Simulation summary

AuCdGa (space group Pnma) / SevenNet-l3i5 (machine-learned potential) / bulk modulus B: 68 GPa
Al2CdFeRh4 (space group P4/mmm) / r²SCAN / ΔEf: -0.7 eV atom⁻¹
zinc zirconate (ZnZrO3) (space group R3c) / WC / theoretical direct gap Eg,dir: 3.653 eV
CdInSbSe (space group R3m) / WC / theoretical band gap: 0.0 eV
Au2Ti (space group I4/mmm), sheared by +2.4% between the [100] and [001] axes / r²SCAN / net magnetization: 0.2 μB per atom
ordered AlSe0.5S0.5 (space group P2_1/m) / rev-vdW-DF2 / ΔEf: -0.9 eV atom⁻¹
VO (space group P-62m), on the lattice of TiO / DFT-LDA / density of electronic states g(E) within roughly 0.2 eV on either side of the Fermi level: 1.256 states/eV per atom / degree of spin polarisation around EF: 29.25 % / maximum local spin moment: 0.718 μB
Fe3MnPdPt (space group Pmm2) / r²SCAN / density of electronic states g(E) within roughly 0.2 eV on either side of the Fermi level: 0.470 states/eV per atom / degree of spin polarisation around EF: -40.98 % / maximum local spin moment: 3.762 μB
Cu7Sn (space group Fm-3m) / GFN1-xTB (tight binding) / polycrystalline longitudinal elastic wave velocity vl: 4.113 km/s / vt (polycrystal): 1.929 km/s / θD from the mean sound velocity: 268.2 K
Ag3Ga2ScSe6 (space group I-4) / HSE / ΔEf: -0.8 eV atom⁻¹
ordered Cd0.75Hg0.25S (space group Amm2), (010)-plane biaxial strain: +0.75% / r²SCAN / effective mass of electrons: 0.13 m0
HfSe4Ta (space group P-3m1), (0001)-plane biaxial strain: +1.5% / r²SCAN+D3(BJ) / unit-cell parameter a: 3.675 angstrom / lattice constant c: 12.35 angstrom / density: 7.766 g/cm3 / mean nearest-neighbour distance: 2.638 angstrom / minimum distance from Se to its nearest neighbors: 2.627 angstrom / longest Se bond length in the first coordination shell: 2.648 angstrom
C4H9NS3 (space group P2_12_12_1) / rVV10 / ΔEf: -0.1 eV atom⁻¹
Cu4Ga2HfSc (space group P4/mmm) / DFT-LDA (remark: doubtful: it relaxed to a cell whose proportions differ from the given one's by over 8%) / ΔEf: -0.2 eV atom⁻¹
AlPb3Pd2 (space group Fmm2) / r²SCAN / lowest ω_opt(Γ) (< 0 if imaginary): 36.20 1/cm
Cd2MgO4Sn (space group Imm2) / r²SCAN+rVV10 (remark: doubtful: the gap is so narrow that the bands may be crossed or inverted) / theoretical band gap: 0.0 eV
K2Te5 (space group C2/m) / DFT-LDA / volume: 35 Å3/atom
Cu21Ir2Ni (space group P2/m) / r²SCAN+rVV10 (remark: doubtful: it includes the strain energy of another functional's geometry) / ΔEf: 0.0 eV atom⁻¹
C6H12N2PdS4 (space group P-1), (100)-plane biaxial strain: -3% / PET-OMat-S+D3(BJ) (machine-learned potential) (remark: doubtful: it relaxed to a cell whose proportions differ from the given one's by over 8%) / ΔE vs. the undeformed cell: 1.482 meV atom⁻¹ / mean in-plane stress (negative in compression): -0.650 GPa
AgAl3Co3 (space group I4mm) / GGA-PBEsol / density: 6.602 g/cm3 / mean nearest-neighbour distance: 2.515 angstrom / unit-cell parameter a: 2.741 angstrom / lattice constant c: 24.48 angstrom / average distance from the Al site to its 12 nearest neighbors: 2.737 angstrom
InGa7Te3Se5 (space group P3m1) / r²SCAN+D3(BJ) / effective mass of electrons: 0.13 m0
Ti6CrOsRu4 (space group Immm) / PET-OMat-S (machine-learned potential) / ΔEf: -0.6 eV atom⁻¹
Cu2TeSe6 (space group P-31m), on the lattice of Pd2TeSe6 / AM05 (remark: doubtful) / density of electronic states g(E) within roughly 0.2 eV on either side of the Fermi level: 0.622 states/eV per atom
AuO2Sr (space group P4/mmm) / LAK / theoretical band gap: 0.0 eV